Calculated properties

At the HSE06 level, SiGe5N8 (Pm) (+1.8% shear strain between [001] and [010]) shows a mean nearest-neighbour distance of 1.799 Å, a shortest Ge–X distance (X in the first shell) of 1.815 Å and a largest Ge–ligand distance in the first coordination shell of 1.863 Å. According to r²SCAN, LaRhSi2 (Cmcm) (+2% uniaxial strain along [010], other dimensions held) has a mean nearest-neighbour distance of 2.622 Å, a shortest Si–X distance (X in the first shell) of 2.415 Å and a largest Si–ligand distance in the first coordination shell of 2.526 Å. According to HSE06, BaSbO3 (C2/m) (on the lattice of BaBiO3) has a mean nearest-neighbour distance of 2.245 Å and a ⟨dNN⟩ (Sb site, 6-fold coordination) of 2.180 Å. According to PBEsol, KMgCuSe2 (P2/c) (on the lattice of KMgCuS2) has a mean nearest-neighbour distance of 2.489 Å and an average distance from the Se site to the atoms in its nearest-neighbour shell of 2.228 Å. At the PBEsol level, Cr2Ru3Rh3Hg4 (Pmmm) (on the lattice of Cr2Ru3Rh3Zn4) shows a mean nearest-neighbour distance of 2.523 Å and a ⟨dNN⟩ (Hg site, 14-fold coordination) of 2.781 Å. At the r²SCAN level, TiWAlC (P-3m1) (on the lattice of TiCrAlC) shows a mean nearest-neighbour distance of 2.225 Å and a ⟨dNN⟩ (W site, 3-fold coordination) of 2.096 Å. At the r²SCAN level, a freestanding sheet of InGaSSe (+1.5% biaxial strain in its plane) shows a mean nearest-neighbour distance of 2.434 Å, a thickness d from the bottommost to the topmost atom of 3.076 Å, a shortest Ga–X distance (X in the first shell) of 2.352 Å and a largest Ga–ligand distance in the first coordination shell of 2.635 Å. At the r²SCAN level, V2MoO8 (Cmm2) (+1.5% uniaxial strain along [100], other dimensions held) shows a mean nearest-neighbour distance of 1.736 Å, a shortest Mo–X distance (X in the first shell) of 1.703 Å and a largest Mo–ligand distance in the first coordination shell of 1.906 Å.